Computed values

* orthorhombic AuCu3In(001) slab [No. 74], 19.1 Å film: DFT (LDA) near-Fermi-level density of states (DOS, window half-width ≈ 0.2 eV) 0.290 states/eV per atom
* orthorhombic ScZnIn2(001) slab [No. 63], 7.4 Å film: mBEEF (remark: doubtful) near-Fermi-level density of states (DOS, window half-width ≈ 0.2 eV) 0.630 states/eV per atom
* tetragonal Nb5Ir4Rh(101) slab [No. 123], 8.4 Å film: hybrid DFT (HSE06) near-Fermi-level density of states (DOS, window half-width ≈ 0.2 eV) 0.567 states/eV per atom
* Ti2VSi3 [Amm2], (010) surface, 5.6 Å film: HISS near-Fermi-level density of states (DOS, window half-width ≈ 0.2 eV) 0.343 states/eV per atom